Task: estimate the r2SCAN+rVV10//rev-vdW-DF2 result for the ruthenium (10-15) surface with adsorbed C6H6 (supercell area of 1.69 nm²) (remark: not checked against measurements).
Answer: average E_ads at 0.6 adsorbates/nm², negative for exothermic adsorption -2.88 eV, average E_ads at 1.2 adsorbates/nm², negative for exothermic adsorption -2.84 eV, average E_ads at 1.8 adsorbates/nm², negative for exothermic adsorption -2.76 eV and average E_ads at 2.4 adsorbates/nm², negative for exothermic adsorption -2.71 eV

Task: estimate the r2SCAN+rVV10//rev-vdW-DF2 result for AlCl adlayer on the Al/Ir-terminated IrAl(110) surface (supercell area of 1.02 nm²) (remark: not checked against measurements; the surface itself rearranges).
Answer: average E_ads at 9.8 adsorbates/nm², negative for exothermic adsorption -3.29 eV

Task: estimate the optB88-vdW//rev-vdW-DF2 result for the NO adsorbate layer on the Si termination of hexagonal MoSi2(10-11) (supercell area of 1.07 nm²) (remark: not checked against measurements; the surface itself rearranges).
Answer: average E_ads at 8.4 adsorbates/nm², negative for exothermic adsorption -1.92 eV

Q: What does optB88-vdW//rev-vdW-DF2 give for an adlayer of C6H6 on Mo/N-terminated β-Mo2N(001) (1.08 nm² cell) (remark: not checked against measurements)?
A: The average E_ads at 0.9 adsorbates/nm², negative for exothermic adsorption is -2.49 eV and the average E_ads at 1.9 adsorbates/nm², negative for exothermic adsorption is -2.51 eV.

Task: estimate the RPBE//rev-vdW-DF2 result for the molybdenum (321) surface with adsorbed NH3 (supercell area of 1.11 nm²).
Answer: average E_ads at 0.9 adsorbates/nm², negative for exothermic adsorption -0.76 eV, average E_ads at 3.6 adsorbates/nm², negative for exothermic adsorption -0.56 eV, average E_ads at 5.4 adsorbates/nm², negative for exothermic adsorption -0.42 eV and average E_ads at 7.2 adsorbates/nm², negative for exothermic adsorption -0.26 eV

Task: estimate the rev-vdW-DF2 result for the nickel (111) surface with adsorbed NO (supercell area of 0.85 nm²) (remark: not checked against measurements; a forced packing, past saturation).
Answer: average E_ads at 16.5 adsorbates/nm², negative for exothermic adsorption -1.82 eV

Q: What does rev-vdW-DF2 give for an adlayer of CH3 on Si/Ti-terminated C54-TiSi2(131) (axes a < b < c) (1.11 nm² cell) (remark: not checked against measurements; the surface itself rearranges; at best metastable in rev-vdW-DF2; a forced packing, past saturation)?
A: The average E_ads at 12.7 adsorbates/nm², negative for exothermic adsorption is -1.45 eV.

Task: estimate the rev-vdW-DF2 result for an adlayer of AlCl on W(110) (1.14 nm² cell) (remark: not checked against measurements; at best metastable in rev-vdW-DF2; a forced packing, past saturation).
Answer: average E_ads at 14.1 adsorbates/nm², negative for exothermic adsorption -1.96 eV

Q: What does r2SCAN+rVV10//rev-vdW-DF2 give for an adlayer of CO on Si-terminated Mo5Si3(110) (1.01 nm² cell) (remark: not checked against measurements)?
A: The average E_ads at 11.9 adsorbates/nm², negative for exothermic adsorption is -0.95 eV.

Q: What does r2SCAN+rVV10//rev-vdW-DF2 give for an adlayer of CO on Si-terminated ZrSi2(021) (axes c < a < b) (0.92 nm² cell) (remark: not checked against measurements)?
A: The average E_ads at 1.1 adsorbates/nm², negative for exothermic adsorption is -1.13 eV, the average E_ads at 4.4 adsorbates/nm², negative for exothermic adsorption is -1.12 eV, the average E_ads at 6.6 adsorbates/nm², negative for exothermic adsorption is -1.10 eV, the average E_ads at 8.7 adsorbates/nm², negative for exothermic adsorption is -0.95 eV and the average E_ads at 10.9 adsorbates/nm², negative for exothermic adsorption is -0.81 eV.

Task: estimate the RPBE//rev-vdW-DF2 result for an adlayer of NO on the Si-terminated (111) surface of CoSi2 (supercell area of 1.12 nm²) (remark: not checked against measurements; the surface itself rearranges).
Answer: average E_ads at 9.9 adsorbates/nm², negative for exothermic adsorption -1.12 eV, average E_ads at 10.8 adsorbates/nm², negative for exothermic adsorption -0.99 eV and average E_ads at 11.7 adsorbates/nm², negative for exothermic adsorption -0.89 eV

Task: estimate the RPBE//rev-vdW-DF2 result for CO adlayer on the N/Ti-terminated TiN(100) surface (supercell area of 1.07 nm²) (remark: not checked against measurements; at best metastable in rev-vdW-DF2; a forced packing, past saturation).
Answer: average E_ads at 15.8 adsorbates/nm², negative for exothermic adsorption 0.64 eV

Q: What does RPBE//rev-vdW-DF2 give for an adsorbed 1,5-COD layer on Rh(211) (1.07 nm² cell, cod: 1,5-cyclooctadiene) (remark: not checked against measurements)?
A: The average E_ads at 0.9 adsorbates/nm², negative for exothermic adsorption is -0.95 eV, the average E_ads at 1.9 adsorbates/nm², negative for exothermic adsorption is -0.46 eV and the average E_ads at 2.8 adsorbates/nm², negative for exothermic adsorption is -0.24 eV.

Task: estimate the rev-vdW-DF2 result for an adlayer of NH3 on Al-terminated Al3Ti(110) (1.4 nm² cell) (remark: not checked against measurements; at best metastable in rev-vdW-DF2).
Answer: average E_ads at 5.7 adsorbates/nm², negative for exothermic adsorption -0.50 eV

Q: What does optB88-vdW//rev-vdW-DF2 give for an adlayer of CH3 on Si-terminated IrSi(011) (axes b < a < c) (1.57 nm² cell) (remark: not checked against measurements; a forced packing, past saturation)?
A: The average E_ads at 11.4 adsorbates/nm², negative for exothermic adsorption is -1.76 eV and the average E_ads at 12.1 adsorbates/nm², negative for exothermic adsorption is -1.61 eV.

Q: What does optB88-vdW//rev-vdW-DF2 give for AlF adlayer on the Al/Co-terminated CoAl(110) surface (supercell area of 0.91 nm²) (remark: not checked against measurements; lies above a mixture of thinner and denser layers in rev-vdW-DF2; the program warned about an electronic state)?
A: The average E_ads at 4.4 adsorbates/nm², negative for exothermic adsorption is -2.83 eV.

Task: estimate the RPBE//rev-vdW-DF2 result for NH3 adlayer on the Si/Ti-terminated Ti5Si3(0001) surface (supercell area of 1.44 nm²) (remark: not checked against measurements; its magnetic state may differ from rev-vdW-DF2's).
Answer: average E_ads at 6.3 adsorbates/nm², negative for exothermic adsorption -0.44 eV

Q: What does rev-vdW-DF2 give for surface-bound CO on the Al-terminated (001) plane of theta-phase CuAl2 (supercell area of 1.46 nm²) (remark: not checked against measurements; the surface itself rearranges; at best metastable in rev-vdW-DF2)?
A: The average E_ads at 11.6 adsorbates/nm², negative for exothermic adsorption is -0.87 eV.

Q: What does rev-vdW-DF2 give for NO adlayer on the Hf/N-terminated HfN(100) surface (supercell area of 1.03 nm²) (remark: not checked against measurements; the surface itself rearranges; the program warned about an electronic state; may be far too high, as forms that rebuild the surface were set aside)?
A: The average E_ads at 8.8 adsorbates/nm², negative for exothermic adsorption is -2.20 eV.

Task: estimate the r2SCAN+rVV10//rev-vdW-DF2 result for an adlayer of CH3 on Al/Ni-terminated NiAl(110) (0.94 nm² cell) (remark: not checked against measurements; the surface itself rearranges; at best metastable in rev-vdW-DF2; a forced packing, past saturation).
Answer: average E_ads at 12.8 adsorbates/nm², negative for exothermic adsorption -1.01 eV

Task: estimate the RPBE//rev-vdW-DF2 result for C2H4 adlayer on the Al/Rh-terminated RhAl(110) surface (supercell area of 1.01 nm²) (remark: not checked against measurements).
Answer: average E_ads at 1.0 adsorbates/nm², negative for exothermic adsorption -0.45 eV, average E_ads at 2.0 adsorbates/nm², negative for exothermic adsorption -0.46 eV, average E_ads at 3.0 adsorbates/nm², negative for exothermic adsorption -0.36 eV, average E_ads at 4.0 adsorbates/nm², negative for exothermic adsorption -0.30 eV, average E_ads at 4.9 adsorbates/nm², negative for exothermic adsorption -0.06 eV and average E_ads at 5.9 adsorbates/nm², negative for exothermic adsorption 0.02 eV

Q: What does rev-vdW-DF2 give for an adlayer of NO on the Si-terminated (111) surface of NiSi2 (supercell area of 1.15 nm²) (remark: not checked against measurements; the surface itself rearranges; at best metastable in rev-vdW-DF2; lies above a mixture of thinner and denser layers in rev-vdW-DF2)?
A: The average E_ads at 9.5 adsorbates/nm², negative for exothermic adsorption is -1.84 eV, the average E_ads at 11.3 adsorbates/nm², negative for exothermic adsorption is -1.81 eV and the average E_ads at 12.2 adsorbates/nm², negative for exothermic adsorption is -1.64 eV.

Q: What does rev-vdW-DF2 give for the iridium (111) surface with adsorbed C2H4 (supercell area of 1.03 nm²)?
A: The average E_ads at 6.8 adsorbates/nm², negative for exothermic adsorption is -1.03 eV.

Task: estimate the r2SCAN+rVV10//rev-vdW-DF2 result for the C6H6 adlayer on the Si-terminated TiSi(210) surface (b < c < a) (supercell area of 0.97 nm²) (remark: not checked against measurements).
Answer: average E_ads at 1.0 adsorbates/nm², negative for exothermic adsorption -0.69 eV, average E_ads at 2.1 adsorbates/nm², negative for exothermic adsorption -0.69 eV, average E_ads at 3.1 adsorbates/nm², negative for exothermic adsorption -0.66 eV and average E_ads at 4.1 adsorbates/nm², negative for exothermic adsorption -0.66 eV

Task: estimate the rev-vdW-DF2 result for an adlayer of CH3 on Pt(111) (1.29 nm² cell).
Answer: average E_ads at 10.1 adsorbates/nm², negative for exothermic adsorption -1.86 eV and average E_ads at 10.9 adsorbates/nm², negative for exothermic adsorption -1.71 eV

Task: estimate the optB88-vdW//rev-vdW-DF2 result for the copper (111) surface with adsorbed CH3 (supercell area of 0.9 nm²).
Answer: average E_ads at 1.1 adsorbates/nm², negative for exothermic adsorption -1.55 eV, average E_ads at 3.3 adsorbates/nm², negative for exothermic adsorption -1.57 eV, average E_ads at 4.4 adsorbates/nm², negative for exothermic adsorption -1.57 eV, average E_ads at 5.5 adsorbates/nm², negative for exothermic adsorption -1.56 eV, average E_ads at 6.7 adsorbates/nm², negative for exothermic adsorption -1.55 eV and average E_ads at 7.8 adsorbates/nm², negative for exothermic adsorption -1.56 eV

Task: estimate the r2SCAN+rVV10//rev-vdW-DF2 result for an adlayer of cod on Si-terminated PtSi(011) (axes b < a < c) (1.58 nm² cell, cod: 1,5-cyclooctadiene) (remark: not checked against measurements; a forced packing, past saturation; may be too high, as it was run without spin).
Answer: average E_ads at 3.8 adsorbates/nm², negative for exothermic adsorption -1.33 eV

Q: What does r2SCAN+rVV10//rev-vdW-DF2 give for an adlayer of NH3 on Ni-terminated δ-Ni2Si(100) (axes b < a < c) (1.05 nm² cell) (remark: not checked against measurements; the program warned about an electronic state)?
A: The average E_ads at 7.6 adsorbates/nm², negative for exothermic adsorption is -0.66 eV.

Task: estimate the rev-vdW-DF2 result for an adlayer of NO on the Al-terminated (110) surface of Al3Ta (supercell area of 1.4 nm²) (remark: not checked against measurements; the surface itself rearranges; at best metastable in rev-vdW-DF2).
Answer: average E_ads at 5.7 adsorbates/nm², negative for exothermic adsorption -2.48 eV

Task: estimate the RPBE//rev-vdW-DF2 result for an adlayer of CO on Ni/Si-terminated NiSi(111) (1.16 nm² cell) (remark: not checked against measurements).
Answer: average E_ads at 0.9 adsorbates/nm², negative for exothermic adsorption -0.40 eV, average E_ads at 3.5 adsorbates/nm², negative for exothermic adsorption -0.63 eV, average E_ads at 5.2 adsorbates/nm², negative for exothermic adsorption -0.73 eV, average E_ads at 6.9 adsorbates/nm², negative for exothermic adsorption -0.59 eV, average E_ads at 8.6 adsorbates/nm², negative for exothermic adsorption -0.47 eV and average E_ads at 10.4 adsorbates/nm², negative for exothermic adsorption -0.36 eV